B20 PdAl
functional: HSE06
remark: doubtful: it includes the strain energy of another functional's geometry
formation energy per atom: -1.09 eV atom⁻¹
experimental value: PdAl (phase not stated): formation enthalpy = -39 kcal/mol (298 K)

Co5Pt7 (Cm)
functional: HSE06
remark: doubtful: the cells may be in different spin or electronic states, so their differences needn't come from the stated change
density of states within about 0.4 eV of the Fermi energy: 0.346 states/eV per atom
spin polarisation in the vicinity of the Fermi level: -16.39 %
maximum site-projected spin moment: 2.403 μ_B

MgZrTa2O8 (P2), oxygen-site fluorine (site 2 of 4), 1 of 16 replaced
functional: r2SCAN
remark: doubtful: differences from other cells or methods may come from unequal k-meshes, smearings or other settings
maximum site-projected spin moment: 0.263 μ_B

GaAl4AsSb4(100) (Imm2), 6.4 Å thick film
functional: PET-OMat-S (machine-learned potential)
γ_surf: 0.55 J/m^2

Cd5Hg2Te7 (Cm)
functional: BEEF-vdW
theoretical HOMO-LUMO gap: 0.119 eV

HfV3N4 (Pm-3m)
functional: PBEsol
volume: 9.3 Å³ per atom

HgSb2 (I41/amd), (110) surface, 4.1 Å film
functional: HSE06
theoretical band gap: 1.06 eV

Mg3Y3IrCuZn (P3), neutral magnesium antisite on the yttrium site, pure-element reservoirs, 27-atom supercell
functional: AM05
remark: doubtful: it includes the strain energy of another functional's geometry
formation energy: 0.97 eV

Mg3Pb3P2TeO14 (P321), oxygen-site fluorine (site 3 of 3), 1 of 28 replaced
functional: r2SCAN+rVV10
substitution energy E_sub: 1.45 eV

MgZrN2, slab model of the (001) surface, ~11 Å slab cut parallel to the {11-20} planes of the hexagonal parent structure
functional: PBEsol
theoretical lowest direct bandgap: 1.681 eV

D0c Pt3Al, aluminum-site tantalum, 1 of 8 replaced
functional: PBEsol
density of states within about 0.4 eV of the Fermi energy: 0.520 states/eV per atom

MnB2GeO6 (R-3), neutral vacant manganese site, pure-element reservoirs, 40-atom supercell
functional: r2SCAN+rVV10
formation energy: 5.57 eV